DFT results

DFT (r2SCAN) gives Tm2Lu4S9 (P1) (remark: 4f moments left out) a magnetic moment of 0.00 μ_B/atom.
DFT (r2SCAN) gives Li₂InPS₄ (I4̄2m, tetragonal) an E_form of -0.83 eV per atom.